Computed values

Within DD-PBE0 on HSE06 geometries, interstitial B in monoclinic HfO2 (P21/c) (charge +2, spin 1/2, about C1 symmetry, nucleus: Hf with 7 O at 2.01 to 2.32 Å, 4.5 Å from the atom with the most spin) (remark: this charge is never the stable one; the isotropic part lacks core polarization) is found to have a ¹⁷⁷Hf isotropic hyperfine parameter a_iso of 25.3 MHz and a ¹⁷⁷Hf anisotropic hyperfine parameter b (A∥ = a + 2b) of 1.09 MHz.